AuKSe2 (P4/mbm), p-type carriers | HSE06 with spin–orbit coupling | Seebeck coefficient α for a doping density of 1e+18/cm³ at 300 K: 586 uV/K | Seebeck coefficient α for a doping density of 1e+19/cm³ at 300 K: 388 uV/K | Seebeck coefficient α for a doping density of 1e+20/cm³ at 300 K: 197 uV/K | Seebeck coefficient α for a doping density of 1e+21/cm³ at 300 K: 74 uV/K
Pt2MnSc (Pmmm) | r2SCAN with spin–orbit coupling | MCA constant: 2.16 MJ/m³ | magnetic anisotropy energy (MAE): 0.88 meV per magnetic atom
Ga2CuPt4Cr (P4/mmm) | r2SCAN with spin–orbit coupling | orbital moment per Cr atom (M ∥ c): 0.052 μB | chromium orbital moment m_orb for S ∥ a: 0.044 μB
CuNi8Fe2 (C2/m) | r2SCAN with spin–orbit coupling | m_orb(Fe) for M ∥ b: 0.053 μB | m_orb(Fe) for M ∥ [3 0 −1]: 0.055 μB | m_orb(Cu) for M ∥ [3 0 −1]: 0.007 μB
VCrCsCl6 (P312) | r2SCAN with spin–orbit coupling | magnetic anisotropy energy (MAE): -0.018 meV per magnetic atom
Cs2CdFeC6N6 (Fm-3m), conduction electrons | HSE06 with spin–orbit coupling | highest power factor normalised by the relaxation time at 600 K: 15 ×10¹⁰ W/(m K² s) | highest power factor normalised by the relaxation time at 900 K: 31 ×10¹⁰ W/(m K² s)
GaCo6Fe5 (Immm) | r2SCAN with spin–orbit coupling | MCA constant: 0.17 MJ/m³ | magnetic anisotropy energy (MAE): 0.013 meV per magnetic atom | anisotropy field: 0.20 T | magnetic hardness parameter √(K/(μ₀M_s²)): 0.22 | upper bound on (BH)_max: 301 kJ/m³
TlVO(SO4)2 (P212121), Si on V's site, in the growth that favours it most | r2SCAN with HSE06 band edges | formation energy (charge 0, Fermi level at VBM): 2.79 eV | formation energy (charge -1, Fermi level at VBM): 4.40 eV
NbGaSr2O6 (I4/m), Ga-on-Nb antisite (Ga(Nb)), under the most favorable growth conditions for the defect | r2SCAN with HSE06 band edges | formation energy (charge -1, Fermi level at VBM): 3.73 eV | formation energy (charge -2, Fermi level at VBM): 4.90 eV
Hf2Ir2Au (P4/mbm), 193Ir Mössbauer spectrum | r2SCAN | QS(Ir): 1.43 mm/s | iridium electric field gradient (Vzz): 9.07 ×10²¹ V/m² | EFG asymmetry parameter η at the Ir site: 0.37
Zn4AuCu15 (P4/mmm), gold-197 Mössbauer spectra | r2SCAN | QS(Au): -0.07 mm/s
In6Ir (P4/mmm), iridium-193 Mössbauer spectra | r2SCAN | QS(Ir): 0.24 mm/s | iridium electric field gradient (Vzz): 1.54 ×10²¹ V/m² | EFG asymmetry parameter η at the Ir site: 0.00